We ran MACE-MPA-0 (machine-learned potential) on ordered Mg0.2Zn0.8O (R3m, #160) ((10-10) biaxial strain, ε = -2%) and found that its cell volume per atom is 12.1 Å³ per atom.